amorphous HfO2 with 6.7 OH per nm², trichloro(cyclopentadienyl)hafnium adsorbed on a full inhibitor layer of butanethiol (bound by BuSH + OH* → C4H9S* + H2O; 3.3 per nm²), 1.19 nm² cell by transition-state theory on ωB97M-V//r2SCAN+rVV10 (remark: not checked against measurements; one patch of a glass that a learned potential made; with estimated vibrations) → Ea(molecular desorption, 250 °C) in the Arrhenius rate law 1.59 eV, base-10 logarithm of the rate constant for desorption of the intact molecule in s⁻¹ at 150 °C 0.0, base-10 logarithm of the rate constant for desorption of the intact molecule in s⁻¹ at 250 °C 3.6, base-10 logarithm of the rate constant for desorption of the intact molecule in s⁻¹ at 350 °C 6.1